We ran r2SCAN meta-GGA on PuCuSbH in P3m1 and found that its unsigned on-site spin magnetic moment (Pu, w/ SOC) is 4.41 μ_B.

When AmAsO4 in I41/a is calculated with r2SCAN meta-GGA, the unsigned on-site spin magnetic moment (Am, w/ SOC) is 5.36 μ_B.

We ran r2SCAN+rVV10 on tetragonal Ba4U3S10 in I4/mmm and found that its unsigned on-site spin magnetic moment (U, w/ SOC) is 1.68 μ_B.

When CoZnSn in Pnma is calculated with r2SCAN meta-GGA, the unsigned on-site spin magnetic moment (Co, w/ SOC) is 0.74 μ_B.

When Ti2Ta3Nb in P21/m is calculated with r2SCAN meta-GGA, the unsigned on-site spin magnetic moment (Ta, w/ SOC) is 0.13 μ_B.

We ran r2SCAN meta-GGA on monoclinic Ba2Cu2P2Te2O13 in C2/c and found that its unsigned on-site spin magnetic moment (Cu, w/ SOC) is 0.68 μ_B.

We ran r2SCAN+U on triclinic Li2PbUCl8 in P-1 and found that its unsigned on-site spin magnetic moment (U, w/ SOC) is 1.76 μ_B and its net spin moment with SOC is 1.89 μB per formula unit.

We ran r2SCAN meta-GGA on orthorhombic TiTa5 in Cmmm and found that its unsigned on-site spin magnetic moment (Ti, w/ SOC) is 0.51 μ_B.

We ran r2SCAN+rVV10 on triclinic PbUF7 in P-1 and found that its unsigned on-site spin magnetic moment (U, w/ SOC) is 0.81 μ_B and its net spin moment with SOC is 0.94 μB per formula unit.

We ran r2SCAN+rVV10 on rhombohedral RbGdTeSe in R3m and found that its unsigned on-site spin magnetic moment (Gd, w/ SOC) is 6.98 μ_B.

We ran r2SCAN+U on orthorhombic Cu2NiTeO6 in I2_12_12_1 and found that its unsigned on-site spin magnetic moment (Cu, w/ SOC) is 0.71 μ_B, its unsigned on-site spin magnetic moment (Ni, w/ SOC) is 1.68 μ_B and its net spin moment with SOC is 1.00 μB per formula unit.

We ran r2SCAN+rVV10 on monoclinic Ba2AcNpS6 in P2_1/c and found that its unsigned on-site spin magnetic moment (Np, w/ SOC) is 2.14 μ_B.